r2SCAN run on TiFeOsSi [F-43m], (110) surface, no spin finished: E_vac − EF = 4.5 eV
r2SCAN run on monoclinic Mg5Hf13N16 [No. 10] finished: calculated density = 10.78 g/cc, energy above the lowest-energy combination of other phases = 47 meV atom⁻¹, cohesive energy (E_coh) = 6.63 eV/atom, DOS at the Fermi level = 0.15 per eV per atom
r²SCAN+rVV10 run on tetragonal MgZnHfO4 [No. 91] finished: net spin moment = 0.0 μ_B/atom
HSE06, as a correction to r²SCAN+U+rVV10 run on orthorhombic Ni3(Se2O7)(SeO4)2 [No. 63], (010) face finished: HSE06 ionization potential = 9.81 eV, depth of the HSE06 conduction band edge below the vacuum level at the most stable surface = 5.65 eV
r²SCAN, for its lowest face run on corundum-type Ti2O3 [No. 167] finished: E_surf = 1.26 J/m^2, WF = 2.93 eV [expt.: work function = 3.9 eV (single crystal, (10-12) face, UHV cleaved)]
r²SCAN+U run on Be2NiMnAl2O8 [P21/m], (100) surface (remark: may be polar) finished: surface energy = 2.2 J/m^2
r²SCAN+U run on cubic Cu3Pt2Ta2O12 [No. 201], (201) face (remark: may be polar) finished: surface energy = 1.7 J/m^2
r²SCAN+rVV10 run on tetragonal Cs2Sr2Ta3O10 [No. 139] finished: calculated density = 7.43 g/cc, energy above the lowest-energy combination of other phases = 2 meV atom⁻¹, cohesive energy (E_coh) = 6.56 eV/atom, DOS at the Fermi level = 0.14 per eV per atom
HSE06 run on orthorhombic CuInUS3 [No. 63] finished: calculated band gap Eg = 1.7 eV
a fit to the RPA's screening (on r²SCAN's bands) run on cubic SnO2 [No. 205] finished: range-separation parameter μ = 1.47 Å⁻¹
r2SCAN run on tetragonal Mg2RhCuSb2 [No. 115], (001) face finished: surface energy = 1.0 J/m^2
r2SCAN run on tetragonal GeSi7 [No. 121] finished: volume per atom = 20 Å³/atom
r2SCAN run on tetragonal Sr2Nb5O9 [No. 123] finished: elongation of the Wulff shape = 1, flatness of the equilibrium crystal shape = 1.15, largest {hkl} Wulff area fraction = 41 %, Wulff-averaged surface energy = 1.37 J/m^2, energy of formation of a 5 nm nanocrystal = -2.641 eV/atom, equilibrium crystal shape (ECS) sphericity Ψ = 0.89
r2SCAN run on ScVRu2 [P4/mmm] finished: bulk modulus = 209 GPa
r2SCAN run on trigonal Ir3Pd13Sb16 [No. 164] finished: G-modulus = 36 GPa, elastic modulus (E) = 98 GPa
r²SCAN+rVV10 run on tetragonal Zn4As2Se [No. 122], (310) face finished: surface energy = 0.6 J/m^2